DFT results

formula  symmetry  method  remark  energy of mixing ΔE$_{mix}$ (reference states: NaTaO$_3$ and NaNbO$_3$, both in space group P4/mbm) [meV per atom]
Na$_2$NbO$_6$Ta  No. 83  DFT (PBEsol)  doubtful: the cell and its end members may not have kept one structure  0.350